First-principles data

Compound; Space group; System; Functional; Remark; Result
W4Ru2CoCu; Amm2; +2% uniaxial strain along [001]; LDA; -; average DOS within approximately ±0.2 eV of the Fermi level 0.761 states/eV per atom
YRh3B2; P6/mmm; -; r²SCAN+rVV10; -; average DOS within approximately ±0.2 eV of the Fermi level 0.387 states/eV per atom
Hf2Pt3Cu3; Pmmm; -; MS1; -; average DOS within approximately ±0.2 eV of the Fermi level 0.680 states/eV per atom
Y5BSe4; I4/m; -; LDA; -; average DOS within approximately ±0.2 eV of the Fermi level 0.347 states/eV per atom
Rb2TaBr6; Fm-3m; -; PBEsol; -; average DOS within approximately ±0.2 eV of the Fermi level 0.921 states/eV per atom
MnIr2Ga; Fm-3m; -; HSE06; -; "average DOS within approximately ±0.2 eV of the Fermi level 0.274 states/eV per atom; spin polarisation in the vicinity of the Fermi level 54.53 %; largest local spin magnetic moment μ_spin 4.018 μB"
VHf2Se6; P-31m; -; r²SCAN+rVV10+SOC; -; "average DOS within approximately ±0.2 eV of the Fermi level 0.334 states/eV per atom; largest local spin magnetic moment μ_spin 1.504 μB; max. abs. orbital moment on a single atom 0.042 μB"
Ca5Tl4Sn; P4/mmm; -; AM05; -; average DOS within approximately ±0.2 eV of the Fermi level 0.522 states/eV per atom
NbW5Mo; Fmm2; -2% equibiaxial strain in (010); r2SCAN; -; "average DOS within approximately ±0.2 eV of the Fermi level 0.397 states/eV per atom; mean in-plane stress σ∥ (positive = tensile) -11.29 GPa"
Pt2Ni3B2; C2/m; under 3 GPa pressure; PBEsol; -; average DOS within approximately ±0.2 eV of the Fermi level 0.488 states/eV per atom
Ca2RuIrO6; C2/m; -; LDA; -; "average DOS within approximately ±0.2 eV of the Fermi level 0.763 states/eV per atom; largest local spin magnetic moment μ_spin 0.000 μB"
Ca3Au2AgAl3; P-62m; on the lattice of Ca3Au2AgIn3; SG4; doubtful; average DOS within approximately ±0.2 eV of the Fermi level 0.538 states/eV per atom
CdSnBi2; Fm-3m; under 1.5 GPa pressure; HSEsol; -; "average DOS within approximately ±0.2 eV of the Fermi level 0.501 states/eV per atom; mean Fermi velocity ⟨vF⟩ 9.805 10⁵ m/s"
HfTe3 (hafnium tritelluride); Cmcm; -; LDA; -; average DOS within approximately ±0.2 eV of the Fermi level 0.297 states/eV per atom
Y2Pt2Ga3; C2/m; -; r2SCAN; -; average DOS within approximately ±0.2 eV of the Fermi level 0.582 states/eV per atom
TiMoReS6; Cm; -; SCAN+rVV10; -; average DOS within approximately ±0.2 eV of the Fermi level 0.170 states/eV per atom
Ir2HgGa; Fm-3m; -; TM; -; "average DOS within approximately ±0.2 eV of the Fermi level 0.327 states/eV per atom; mean Fermi velocity ⟨vF⟩ 7.118 10⁵ m/s"
Co3AlNi4; P2/m; -; r2SCAN; -; "average DOS within approximately ±0.2 eV of the Fermi level 0.876 states/eV per atom; spin polarisation in the vicinity of the Fermi level -63.19 %; largest local spin magnetic moment μ_spin 1.841 μB"
AgZn5; Cmmm; -2.25% axial strain in the [010] direction; rev-vdW-DF2; -; average DOS within approximately ±0.2 eV of the Fermi level 0.314 states/eV per atom
Hf5Ga2N3; R-3m; -; r2SCAN; -; average DOS within approximately ±0.2 eV of the Fermi level 0.302 states/eV per atom
Ti4CuAl; P4/mmm; -; PBEsol; -; average DOS within approximately ±0.2 eV of the Fermi level 0.928 states/eV per atom
Na5CuN2; I4/mmm; +0.5% axial strain in the [001] direction; PBEsol; -; "average DOS within approximately ±0.2 eV of the Fermi level 0.429 states/eV per atom; strain energy 0.135 meV/atom; longitudinal stress in uniaxial tension (+) or compression (−) 0.546 GPa"
Ta3NbRu4; I4/mmm; +1.6% uniaxial strain along [110]; HSE06; -; average DOS within approximately ±0.2 eV of the Fermi level 0.603 states/eV per atom
Ta2Pd4Ag3; C2/m; -; PBEsol; -; average DOS within approximately ±0.2 eV of the Fermi level 0.327 states/eV per atom
1T-tantalum disulfide; P-3m1; uniaxial [11-20] strain of +2%, laterally clamped; HSE06+D3(BJ); -; "average DOS within approximately ±0.2 eV of the Fermi level 0.413 states/eV per atom; mean Fermi velocity ⟨vF⟩ 6.718 10⁵ m/s"
Fe3CoN4; P-43m; -; MVS; -; average DOS within approximately ±0.2 eV of the Fermi level 0.580 states/eV per atom
WRuCu; I4mm; -; AM05; -; "average DOS within approximately ±0.2 eV of the Fermi level 0.940 states/eV per atom; mean Fermi velocity ⟨vF⟩ 2.123 10⁵ m/s"
NiPtCuAl3; Pmm2; under 2.5 GPa pressure; LDA; -; average DOS within approximately ±0.2 eV of the Fermi level 0.425 states/eV per atom
In3BNAs3; Cm; -; MS0; -; average DOS within approximately ±0.2 eV of the Fermi level 0.129 states/eV per atom
Ti2Cr; I4/mmm; -; HSE06; -; "average DOS within approximately ±0.2 eV of the Fermi level 0.878 states/eV per atom; mean Fermi velocity ⟨vF⟩ 3.988 10⁵ m/s"
Sc2PtAl4Si2; I4/mmm; -; PBEsol; -; average DOS within approximately ±0.2 eV of the Fermi level 0.393 states/eV per atom
IrNi2Si6; I4/mmm; -; WC; -; average DOS within approximately ±0.2 eV of the Fermi level 0.169 states/eV per atom